DFT results

orthorhombic Ca2BiO2(AsO4) (Cmc21) by r2SCAN meta-GGA → rms displacement along one axis at 0 K (Ca) 0.050 Å, rms displacement along one axis at 0 K (Bi) 0.031 Å, rms displacement along one axis at 0 K (As) 0.037 Å, rms displacement along one axis at 0 K (O) 0.061 Å
rhombohedral Cu3VTe3Se (R3m), electron transport by r²SCAN+SOC (remark: The undoped crystal's own electrons and holes change the coefficient by 10 μV/K or more up to 10¹⁹ per cm³ at 600 K and up to 10²⁰ at 900 K, and the second set's often at heavier doping and lower temperature too. Those values, of which some even have their sign reversed, hang on the gap, and on giving electrons and holes the same relaxation time. r2SCAN usually makes a gap too narrow. HSE06 gives these bands a gap of 1.03 eV) → highest power factor over relaxation time (300 K) 20 ×10¹⁰ W/(m K² s), highest power factor over relaxation time (600 K) 35 ×10¹⁰ W/(m K² s), highest power factor over relaxation time (900 K) 43 ×10¹⁰ W/(m K² s)